Calculated properties

## wurtzite GaN with Be on 8.33% of the cation sites and Zr on 8.33% of the cation sites, stress-free, one quasi-random Ga40Be4Zr4N48 cell, uniform polarization reversal through the layered hexagonal structure
r2SCAN+rVV10 results
volume per cation site (at the transition state): 22.42 Å³
c/a ratio (at the transition state): 1.444
calculated band gap (at the transition state): 1.9 eV

## the aqueous cleavage of the Ta-O bond of TaO(OH)2-OTaO(OH)2 (a cluster model of Ta2O5) by OH⁻, no further explicit waters, etchant at 1 mol/L, hydrolysis
PBE0-D3(BJ)/SMD//B3LYP-D4 results
remark: this method missed its lab check; includes the metal's uptake of water; the metal may hold too few waters; with so few waters the separated reactants lie too high, so the etchant seems too reactive; forms with a further bridge, which can be much lower, were left out
Gibbs energy of the reactant complex relative to the separated reactants (25 °C): -120.5 kJ/mol
Gibbs energy of the product complex relative to the separated reactants (25 °C): -65.8 kJ/mol

## zinc(II) oxide, Si–Na complex (Si$_{Zn}$–Na$_{Zn}$), lowest-energy configuration for each charge state
HSE06 results
remark: not checked against measurements
change in formation energy at a hydrostatic volume change of -1.5% (charge +1, Fermi level at the valence band top): 41 meV
change in formation energy at a hydrostatic volume change of +1.5% (charge +1, Fermi level at the valence band top): -49 meV
change in formation energy at -2% biaxial strain in the (001) plane (charge +1, Fermi level at the valence band top): 120 meV
change in formation energy at +2% biaxial strain in the (001) plane (charge +1, Fermi level at the valence band top): -165 meV
change in formation energy at -1% strain under uniaxial stress along [100] in the most favourable orientation (charge +1, Fermi level at the valence band top): 25 meV
change in formation energy at +1% strain under uniaxial stress along [100] in the most favourable orientation (charge +1, Fermi level at the valence band top): -20 meV

## InGaZnO$_{4}$ in a low-density amorphous state at 5.53 g/cm³, O atom (bonded to 1 In and 2 Ga; to 1 In, 2 Ga and 1 Zn without the defect; 2.52 Å from the defect) at interstitial H (charge +1; as a hydroxyl; nearest metals In at 2.7 Å, In at 2.8 Å, In at 3.0 Å, Ga at 3.2 Å and Ga at 3.3 Å)
r2SCAN results
remark: not checked against measurements; a learned potential made the glass; includes a lasting rearrangement of the glass; without the cell's charged background, about 0.2 eV higher per unit of positive charge; with the core hole its sign may differ
initial-state O 1s binding-energy shift (relative to its element's mean in the defect-free film): 0.37 eV
initial-state O 1s binding-energy shift (relative to the same atom without the defect): 0.79 eV

## C$_{2}$H$_{6}$ on aminated monoclinic HfO$_{2}$(001) bearing 3.8 nm⁻² bridging NH$_{2}$ and 3.8 nm⁻² bridging OH, molecular adsorption, coverage 0.95 nm⁻²
HSE06-D3//r2SCAN+rVV10 results
remark: not checked against measurements; the surface is metastable, as it has a lower form
adsorption energy (negative if bound): -0.36 eV

## fivefold-coordinated site on the α-AlF$_{3}$ (01$\bar{1}$2) surface, reaction Al* + F* + CF3COOH(g) → Al(CF3COO)* + HF(g) at a top Al atom (originally bonded to 5 F), 1.92 nm² slab cell
HSE06-D3(BJ)//r2SCAN+rVV10 results
remark: not checked against measurements
reaction energy of the ligand's uptake: -1.00 eV

## PtAl2 (space group Fm-3m), fluorite-type structure, in compression along [100], other stresses relaxed
r2SCAN results
remark: past the first instability in r2SCAN
distance between the Al-Al neighbours that the load stretches most (at 12% compressive strain): 3.085 Å
distance between the Al-Al neighbours that the load stretches most (at 14% compressive strain): 3.106 Å
distance between the Al-Al neighbours that the load stretches most (at 16% compressive strain): 3.130 Å
distance between the Al-Al neighbours that the load stretches most (at 18% compressive strain): 3.157 Å
distance between the Al-Al neighbours that the load stretches most (at 20% compressive strain): 3.186 Å
distance between the Al-Al neighbours that the load stretches most (at 22% compressive strain): 3.210 Å

## the reaction SiH2Cl2* → SiH2Cl* + Cl* on Si-terminated NbSi2(10-12) precovered with 3.9 N(CH3)2 per nm², 1.53 nm² cell
RPBE//rev-vdW-DF2 results
remark: not checked against measurements; an adsorbed state may be short-lived; it may split as it lands; the surface itself rearranges
reaction energy (each species adsorbed separately): 0.36 eV

## In2O3 (space group Ia-3), bixbyite-type structure, in tension along [110], other stresses relaxed
r2SCAN results
distance between the In-O neighbours that the load stretches most (at 12.5% tensile strain): 2.354 Å
distance between the In-O neighbours that the load stretches most (at 15% tensile strain): 2.469 Å
distance between the In-O neighbours that the load stretches most (at 16.2% tensile strain): 2.566 Å
distance between the In-O neighbours that the load stretches most (at 17.5% tensile strain): 2.719 Å

## transition state for the gas-phase protolysis reaction W(NH$_{2}$)$_{2}$Cl$_{4}$ + NH$_{3}$ → W(NH$_{2}$)$_{3}$Cl$_{3}$ + HCl, step 2 of the 2-step path with 2S+1 = 1
ωB97X-D3(BJ) results
H-Cl distance (bond that the reaction forms): 1.45 Å
H-Cl Mayer bond order (bond that the reaction forms): 0.69

## elementary step CHNH$_{2}$* + * → CHNH* + H* on Ni$_{2}$Al$_{3}$(10$\bar{1}$1) with Al termination
harmonic transition-state theory on RPBE//rev-vdW-DF2 results
log10 of the forward rate constant in s⁻¹ (200 °C): 2.9
log10 of the forward rate constant in s⁻¹ (300 °C): 4.7
log10 of the forward rate constant in s⁻¹ (400 °C): 6.0
log10 of the backward rate constant in s⁻¹ (300 °C, per site at unit coverages): -1.9

## inward diffusive transport of H at the mixed Si–Ti termination of Ti$_{5}$Si$_{3}$(0001), 10.4 at./nm² of adsorbed H (5 per simulation cell), weakest-bound atom migrating from the shallower (≤ 2.15 Å) to the deeper (2.15–4.3 Å) subsurface region, most stable site in each, others as surface spectators
r2SCAN+rVV10 on rescaled rev-vdW-DF2 geometries results
remark: not checked against measurements; the slab may have a lower magnetic state
overall barrier (without zero-point energy): 0.39 eV

## wurtzite AlN (space group P63mc), Pd on Al's site, charge -1, spin 1, about Cs symmetry, nucleus: Pd with 4 N at 2.13 to 2.16 Å, part of the defect and with the most spin
HSE06 results
net spin on the atom (in its Voronoi cell): 1.168 electrons
net s spin on the atom (in its PAW sphere): -0.001 electrons
net p spin on the atom (in its PAW sphere): 0.031 electrons
net d spin on the atom (in its PAW sphere): 1.031 electrons
net f spin on the atom (in its PAW sphere): 0.001 electrons

## the aqueous cleavage of the Si-N bond of Si(OH)3-N(CH3)SiH3 (a cluster model of SiCN) by OH⁻, 3 further explicit waters, etchant at 1 mol/L, associative path
ωB97M-V/SMD//B3LYP-D4 results
remark: this method missed its lab check; ωB97M-V's Si-N barriers are far below those from measured etch rates
Gibbs energy barrier at 25 °C (largest rise from the reactants or any minimum reached first): 58.5 kJ/mol
log10 of the Eyring rate per bond in s⁻¹ (25 °C, 1 mol/L of etchant): 2.5
log10 of the second-order Eyring rate constant per bond in L mol⁻¹ s⁻¹ (25 °C, dilute limit): 4.9

## tantalum-doped TiO$_{2}$ in the anatase (I41/amd) structure (Ta on 3.12% of Ti sites, 9.1×10²⁰ Ta atoms per cm³), periodic dopants in charge state q = 0, undoped lattice parameters from r2SCAN, w/o SOC
r2SCAN results
remark: not checked against measurements
shift of the valence band edge on doping (aligned at the host's cores): -0.050 eV
spectral weight kept by the valence band edge: 99 %
share of the valence band edge on Ta: 0.1 %
shift of the conduction band edge on doping (aligned at the host's cores): 0.018 eV
spectral weight kept by the conduction band edge: 99 %
share of the conduction band edge on Ta: 1.3 %

## H_i near the a-Al$_{2}$O$_{3}$/bixbyite In$_{2}$O$_{3}$(001) interface, 0.4 Å into the amorphous Al2O3 from interface 2, bonded to 1 O at charge +1, bonded to 1 In at charge -1, Fermi level at the VBM of bixbyite In2O3, against H2 molecules
HSE06 results
remark: one site in one model; not checked against measurements
formation energy (charge +1): -3.46 eV
formation energy (charge -1): 4.95 eV

## α-cristobalite SiO2(101) with 4.9 single silanols per nm², band of the O-H stretch of weakly hydrogen-bonded OH bonded to Si (the lower in wavenumber of 2 such; 2 modes per cell) at the reacting site before the step O-H* + HfI4 → O-HfI3* + HI, 1.6 nm² cell
r2SCAN+rVV10 results
remark: such values missed their lab check in r2SCAN+rVV10
harmonic wavenumber (intensity-weighted mean): 3697 cm-1
harmonic wavenumber with D in place of H: 2693 cm-1

## 4H-silicon carbide, C–C complex (C$_{i}$–C$_{i}$), lowest-energy configuration for each charge state
r2SCAN results
remark: one charge would lose its carrier to a band; not checked against measurements
transition level above valence band (+2/+1): 0.00 eV
pressure coefficient of the transition level's height above the valence band (+2/+1): 5 meV/GPa
pressure coefficient of the transition level's depth below the conduction band (+2/+1): -3 meV/GPa

## Pd2Si (space group P-62m), B trapped at a vacancy of Si, the lowest of the inequivalent Si sites, B next to 9 Pd
r2SCAN results
vibrational energy ħω of B in the fixed host (lowest of three modes): 31 meV
vibrational energy ħω of B in the fixed host (middle of three modes): 31 meV
vibrational energy ħω of B in the fixed host (highest of three modes): 50 meV

## nickel monoaluminide (space group Pm$\bar{3}$m), randomly distributed Ga_Al substitutional defects, concentration 50% on the aluminum sublattice, 25.0 per 100 sites overall
PBEsol results
density: 7.54 g/cm³
volume change from the perfect crystal with as many sites (uncertain by 0.5 points or more): 1.1 %

## Pca2₁ HfO$_{2}$ with 3.12% La on cation sites and 1.56% H on anion sites, unstressed, disorder represented by a single Hf$_{31}$LaO$_{63}$H quasirandom cell
LDA results
remark: not checked against measurements
Hill bulk modulus: 231 GPa
Hill shear modulus: 116 GPa

## film of HfO$_{2}$ on SiO$_{2}$-covered Si(001), O atom (bonded to 2 Si at 1.62 to 1.63 Å with an angle of 139°; 2.9 Å from the defect's centre; 0.7 Å into the amorphous SiO2 from the Si/SiO2 interface at the channel's upper face) at a Si dangling bond (backed by two Si and one O) with added SH (charge 0; at the Si/SiO2 interface at the channel's upper face) in a stack
PBEsol ΔSCF on HSE06 geometries results
remark: atoms' shifts narrowly missed their lab check; one small model of the interface
core-level O 1s binding-energy shift (relative to the same atom without the defect): 0.09 eV
initial-state part of the O 1s shift (relative to the same atom without the defect): 0.17 eV
final-state (screening) part of the O 1s shift (relative to the same atom without the defect): -0.08 eV

## a-In-Ga-O (cation ratio In:Ga = 3:1), O atom (bonded to 3 In; 2.37 Å from the defect) at an O vacancy with one H 2.3 Å away (charge -1; as H on metal; the missing O was bonded to 3 In; the metals nearest to the vacant site are In at 1.3 Å, In at 2.0 Å, In at 2.5 Å, In at 3.7 Å and In at 3.8 Å)
r2SCAN results
remark: not checked against measurements; a learned potential made the glass; the structure isn't a minimum in HSE06; it may ionize in a larger cell; metals trap two of the electrons, and in HSE06 such forms are almost never as stable as charge +1; without the cell's charged background, about 0.2 eV higher per unit of positive charge; with the core hole its sign may differ
initial-state O 1s binding-energy shift (relative to its element's mean in the defect-free film): -0.29 eV
initial-state O 1s binding-energy shift (relative to the same atom without the defect): -0.12 eV

## reaction Si(OH)(NH$_{2}$)$_{3}$ + H$_{2}$O$_{2}$ → NH$_{3}$ + Si(OH)(NH$_{2}$)$_{2}$(OOH) in aqueous solution, pure water as a continuum only, non-dissociated solutes at 1 mol/L
PBE0-D3(BJ)/SMD//B3LYP-D4 results
remark: checked against only a few measurements
Gibbs energy of reaction at 25 °C: -29.0 kJ/mol

## β-silicon nitride, C substituting for N (C$_{N}$), N site at 2c on the 3-fold axis, defect charge +1, off-site C
r2SCAN results
displacement of C from the lattice site: 0.60 Å

## clean (2×2)-reconstructed InN(0001) with indium adatoms, neutral Si atom on In's site, in-plane supercell area 1.30 nm²
r2SCAN+rVV10 results
remark: the polar slab has an unscreened field
Bader charge of the Si atom (in an adatom's place): -0.11 e
Bader charge of the Si atom (in the top atomic layer (a site that bears an adatom)): 2.51 e
Bader charge of the Si atom (in the top atomic layer (a threefold site)): 2.95 e
Bader charge of the Si atom (in the third atomic layer): 3.10 e
Bader charge of the Si atom (in the fifth atomic layer): 3.10 e

## monoclinic ZrO2 (space group P21/c), Mn on Zr's site, charge -2, spin 5/2, about C1 symmetry, nucleus: Mn with 7 O at 2.09 to 2.45 Å, part of the defect and with the most spin
HSE06 results
remark: transition-metal guests' couplings missed their lab check; the orbital term is left out, and may be large
isotropic ⁵⁵Mn hyperfine coupling a: -168 MHz
axial ⁵⁵Mn hyperfine coupling b (A∥ = a + 2b): -0.77 MHz

## MgZnO2 (Pmc21) with Ga on 6.25% of the Mg sites (1.3×10²¹ cm⁻³), ordered alloy, periodic array of neutral dopants, at the undoped r2SCAN lattice, no spin-orbit coupling
LAK on r2SCAN geometries results
remark: not checked against measurements
number of free electrons per dopant: 1

## initially bare Cu(111), then modified (added Cl: 18.2 per nm²), recoil ejection of CuCl from the surface, kick along the outward normal to the group CuCl as a whole with ligands that it shared with its neighbours, which has 1 Cu-Cu, 3 Cu-Cl and 2 Cl-Cu bonds to the surface and whose Cu lies 1.75 Å below the highest atom, 0.66 nm² cell at 0 K
r2SCAN results
mean Bader charge of the Cl bonded to it (before the kick): -0.54 e
mean Bader charge of the Cu bonded to it (before the kick): 0.66 e

## [CrO$_{3}$(H$_{3}$PO$_{4}$)](aq), tetrahedral, singlet, ligand bound by 1 phosphoryl O, protonated at phosphoryl O ×3; ligand, in any protonation state: phosphate
ωB97M-V/SMD//B3LYP-D4 with no outer waters results
intrinsic atomic orbital charge on Cr: 1.42 e
intrinsic atomic orbital charge on the H3PO4 ligand: 0.34 e
mean intrinsic atomic orbital charge per oxo ligand: -0.59 e
intrinsic atomic orbital charge on the most positive H: 0.465 e

## reconstructed a-Al$_{2}$O$_{3}$ surface with OH, further modified with 5.4 HF per nm², recoil ejection of AlF2 from the surface, single-trajectory MD, 10.2 eV recoil of the whole AlF$_{2}$ group along the outward surface normal, 2 Al-O and 1 Al-F bonds to the surface, Al 1.29 Å below the highest atom, 1.11 nm² cell, 0 K
r2SCAN molecular dynamics results
remark: may be off, as the trajectory didn't conserve energy well; a learned potential made the glass
gain in potential energy (at 10.3 fs): 1.25 eV
gain in potential energy (at 20.8 fs): 2.72 eV
gain in potential energy (at 32.8 fs): 3.72 eV
gain in potential energy (at 47.8 fs): 4.51 eV
gain in potential energy (at 65.8 fs): 5.53 eV
gain in potential energy (at 98.17 fs): 4.66 eV

## rock-salt MgO with 1 B for Mg and 1 Li for Mg in 16 formula units, lowest arrangement found, stress-free, space group Cm
HSE06 on r2SCAN+rVV10 geometries results
remark: not checked against measurements
calculated band gap: 6.2 eV